{"formula": "monoclinic ZrTi3S2O6", "sg": "C2/m", "xc": "GGA-PBE", "remark": "doubtful: the cell and its end members may not have kept one structure", "formation energy referenced to the Cmmm phases of ZrTi3O8 and ZrTi3S8 [meV atom⁻¹]": 178.4}